Calculated properties

NaTlO (space group #186), (0001)-plane biaxial strain: +0.5% / PET-OMat-S (machine-learned potential) / average volume per atom 21.4 Å^3/atom
ordered Ga$_{0.75}$Al$_{0.25}$As (space group #8), (001)-plane biaxial strain: +0.5% / MACE-MPA-0 (machine-learned potential) (remark: without LO-TO splitting) / top zone-centre optical mode 329 1/cm